First-principles data

We ran r²SCAN with HSE06's shift on amorphous Ti83Si17 oxide (remark: a learned potential made the glass) and found that its computed band gap energy by the Tauc method is 4.103 eV and its refractive index at 633 nm is 2.222.
We ran r²SCAN+rVV10 on non-crystalline Hf-doped La2O3 (18 cation % Hf) (remark: a learned potential made the glass) and found that its harmonic lattice specific heat CV at 500 K is 0.353 J/(g K) and its harmonic lattice specific heat CV at 600 K is 0.359 J/(g K).
We ran r²SCAN+rVV10 on non-crystalline (Al0.59La0.41)2O3 (remark: a learned potential made the glass) and found that its harmonic lattice specific heat CV at 500 K is 0.563 J/(g K) and its harmonic lattice specific heat CV at 600 K is 0.585 J/(g K).
When non-crystalline ITZO (Zn:Sn:In = 73:22:5) is calculated with r²SCAN+rVV10 (remark: a learned potential made the glass), the ε∞ is 4.32 and the static relative permittivity is 15.1.
We ran r²SCAN+rVV10 on non-crystalline Al-Hf-La-O (cation ratio Al:Hf:La = 68:27:5) (remark: a learned potential made the glass) and found that its mass density (ρ) is 5.49 g/cm3.
When amorphous Al31Ti24B23Si22 oxide is calculated with r²SCAN+rVV10 (remark: a learned potential made the glass), the ⟨Z*⟩ of Al is 2.86 e, the ⟨Z*⟩ of B is 2.41 e, the ⟨Z*⟩ of O is -1.84 e, the ⟨Z*⟩ of Si is 3.47 e and the ⟨Z*⟩ of Ti is 4.10 e.
We ran HSE06 on Lu at the Hf position in non-crystalline HfSiO4 (site-to-site average) (remark: this method missed its lab check; a learned potential made the glass; only 3 of 6 sites gave a value) and found that its vertical transition level (0 → -1) relative to the valence band maximum is 2.67 eV and its E_CBM − ε_vert(0→-1) is 3.27 eV.
We ran HSE06 on P on Al's site in amorphous LaAlO3 (remark: this method missed its lab check; a learned potential made the glass) and found that its 1σ site-to-site variation in the vertical trap level above EV, charge state change 0 to +1 is 0.15 eV and its 1σ site-to-site variation in the vertical trap level above EV, charge state change -1 to 0 is 1.25 eV.